At the r2SCAN level, ordered Ta0.5Nb0.5P in P3m1 shows a mean Fermi velocity of 2.231 10⁵ m/s. According to PBE, Bi1 Ge1 Mg1 P1 in R3m (+1.6% strain along the [1-100] axis, no transverse cell relaxation) has a mean Fermi velocity of 8.308 10⁵ m/s, an energy relative to the unstrained cell of -82.54 meV/atom and a uniaxial stress, positive in tension of 2.326 GPa. At the PBE level, WC-type VN shows a mean Fermi velocity of 2.436 10⁵ m/s. At the PBEsol level, La1 Pt2 Sn1 in P4/mmm (remark: doubtful) shows a mean Fermi velocity of 6.522 10⁵ m/s. According to PBEsol, Co1 Fe1 Ni1 Pt1 in Pmmm (remark: doubtful) has a mean Fermi velocity of 3.659 10⁵ m/s. According to LDA, Ag1 Al1 Cu2 in P-3m1 (using the NiAgCu2 cell parameters) has a mean Fermi velocity of 8.121 10⁵ m/s. According to PBEsol, AgTe2Se in I4/mmm has a mean Fermi velocity of 7.846 10⁵ m/s. At the r2SCAN level, hcp Sr (remark: doubtful) shows a mean Fermi velocity of 3.220 10⁵ m/s. According to LDA, Ag1 In2 Sn1 in Cmmm (remark: doubtful) has a mean Fermi velocity of 9.316 10⁵ m/s. According to r2SCAN, rhombohedral Sb in R-3m (at 8 gigapascals) has a mean Fermi velocity of 7.110 10⁵ m/s. At the PBE level, Cu1 Sb2 Si1 in P4/mmm (at 2 gigapascals) (remark: doubtful) shows a mean Fermi velocity of 10.28 10⁵ m/s. According to PW91, cubic ReO3 has a mean Fermi velocity of 8.572 10⁵ m/s. At the PBEsol level, hcp Re (uniaxial [1-100] strain of +1.6%) (remark: doubtful) shows a mean Fermi velocity of 4.896 10⁵ m/s. At the PW91 level, HfMoN2 in P-3m1 (-1% biaxial strain in the (10-10) plane) (remark: doubtful) shows a mean Fermi velocity of 3.421 10⁵ m/s. According to PBEsol, α-Ti3Au (remark: doubtful) has a mean Fermi velocity of 1.741 10⁵ m/s. According to PBE, Ag1 Al1 in P-6m2 (uniaxial [0001] strain of +2.4%) has a mean Fermi velocity of 9.725 10⁵ m/s and a uniaxial stress, positive in tension of 2.908 GPa. At the PBE level, L10 AuCu in P4/mmm (at 3 gigapascals) (remark: doubtful) shows a mean Fermi velocity of 10.97 10⁵ m/s. According to PBE, hexagonal close-packed Zn (at 10 gigapascals) (remark: doubtful) has a mean Fermi velocity of 14.26 10⁵ m/s. According to LDA, Au3Cd in Fm-3m (remark: doubtful) has a mean Fermi velocity of 13.87 10⁵ m/s. According to PBEsol, Co2 Ir1 Ni1 in P3m1 has a mean Fermi velocity of 2.680 10⁵ m/s, a spin polarisation near the Fermi level of -25.99 % and a largest spin moment on one atom of 1.818 μB. According to PBE, L10 NiCu in P4/mmm ((100) plane strained biaxially by +3%) has a mean Fermi velocity of 2.691 10⁵ m/s and an energy relative to the unstrained cell of 16.56 meV/atom. At the PBEsol level, ordered AlP0.5As0.5 in R-3m (remark: doubtful) shows a mean Fermi velocity of 7.983 10⁵ m/s. At the r2SCAN level, Au1 Pd1 in R-3m (uniaxial [1-100] strain of +1.2%) shows a mean Fermi velocity of 5.250 10⁵ m/s. At the PBE level, B2 TaMo (remark: doubtful) shows a mean Fermi velocity of 8.039 10⁵ m/s. According to PBEsol, Mo1 N2 Ta1 in P4/mmm (using the TaNbN2 cell parameters) (remark: doubtful) has a mean Fermi velocity of 5.489 10⁵ m/s. According to PBEsol, B2 AuZn in Pm-3m (remark: doubtful) has a mean Fermi velocity of 15.22 10⁵ m/s. According to PBE, Ag1 In1 in P4/mmm ((001) plane strained biaxially by +3.6%) (remark: doubtful) has a mean Fermi velocity of 11.59 10⁵ m/s and an energy relative to the unstrained cell of 9.905 meV/atom. According to PBE, Au1 Zr2 in I4/mmm (using the CuZr2 cell parameters) has a mean Fermi velocity of 4.599 10⁵ m/s. According to SCAN, TlGaBi2 in P3m1 (remark: doubtful) has a mean Fermi velocity of 3.364 10⁵ m/s. At the PBE level, MnCoAlSi in F-43m (+0.75% uniaxial strain along [111]) shows a mean Fermi velocity of 3.075 10⁵ m/s, an energy relative to the unstrained cell of 0.570 meV/atom and a uniaxial stress, positive in tension of 2.149 GPa. According to r2SCAN, H1 N1 Ni2 in P-4m2 (at 8 gigapascals) has a mean Fermi velocity of 1.806 10⁵ m/s. According to r2SCAN, Ag2 Al1 Co1 in P4/mmm (at 6 gigapascals) has a mean Fermi velocity of 3.388 10⁵ m/s.